Computed values

With RPBE, we obtain for Al on the Ni site at the (111) twin boundary in MnP-type NiSi (areal solute density 1/1.14 nm⁻²) (remark: not checked against measurements) a segregation energy from a substitutional site in bulk NiSi (negative if bound) (most stable site) of -1.16 eV.